DFT results

Mg at the bcc Mo Σ17 (530)[001] symmetric tilt grain boundary (Mo-site substitution at the loosest site, GB area per solute 0.87 nm²) was studied in DFT (r2SCAN) (remark: this method missed its lab check), where its segregation energy from a substitutional site in bulk Mo (negative if bound) equals -0.31 eV.